Computed values

crystal & symmetry & case & method & remark & mean electron mass [m_e] \\
\hline
Sr2CaTi2O7 & I4mm, No. 107 & ε_[001] = -0.75%, uniaxial & PBE & - & 0.62 \\
AuSbMo2O8 & P2, No. 3 & - & PBEsol & - & 1.43 \\
Cd5S4Se & R3m, No. 160 & +0.8% isotropic strain within the (10-10) plane & PBEsol & doubtful: the differences between the cells may be largely numerical noise or rounding & 0.09 \\
Hf2TiS6 & P-3m1, No. 164 & - & optB88-vdW & - & 0.83 \\
orthorhombic strontium hydride & - & -2.4% isotropic strain within the (001) plane & PBE & - & 0.59 \\
Al3Sb2As & I-4m2, No. 119 & - & PBE & - & 0.10 \\
Ga2Al2SnO8 & C2/m, No. 12 & ε_[001] = +3%, uniaxial & PBE & - & 0.31 \\
Ge2HfZrO6 & R3m, No. 160 & - & PBEsol & - & 0.69 \\
BeY3PS4 & P-43m & - & PBE & - & 1.10 \\
Ga2B3N3P2 & Cm, No. 8 & external pressure of 15 GPa & PBEsol & - & 0.40 \\
K2Na2H4SeS3 & Cm & +4.5% shear strain between [100] and [010] & r2SCAN & - & 0.37 \\
InGa4AlN6 & P3m1, No. 156 & - & MS2 & - & 0.16 \\
Sr2HfTiO6 & Amm2, No. 38 & under biaxial strain of -2.4% in the (010) plane, other dimensions fixed & PBEsol & - & 1.18 \\
WO2F2 & Pmc21 & +2% biaxial strain in the (100) plane & LDA & doubtful & 0.83 \\
Cs2HgTe2 & Pbam, No. 55 & same cell size and shape as Cs2HgSe2 & PBE & doubtful & 0.44 \\
BAlPSb & P3m1 & - & optB86b-vdW & - & 0.27 \\
K5AuO2I2 & Pbam, No. 55 & external pressure of 1 GPa & WC & - & 0.76 \\
thortveitite (Sc2Si2O7) & C2/m & +1% biaxial strain in the (001) plane & LDA & - & 1.99 \\
Pb2SnTiO6 & Pmm2, No. 25 & +4.5% [100]/[001] shear strain & PBEsol & - & 0.71 \\
RbLiS & P4/nmm & - & RPBE & - & 0.33 \\
Ba3ZrTi2O9 & Cmmm, No. 65 & ε_[100] = -0.8%, uniaxial & PW91 & doubtful: the result may have an error that comes from the set-up or the analysis & 0.62 \\
delafossite AgTaN2 & - & -0.5% isotropic strain within the (11-20) plane & PBEsol & doubtful & 0.33 \\
AsI3 (arsenic(III) iodide) & R-3, No. 148 & ε_[1-100] = +2%, uniaxial & rev-vdW-DF2 & - & 0.48 \\
Ba2TiPbO6 & P4/mmm, No. 123 & - & PBEsol & - & 0.30 \\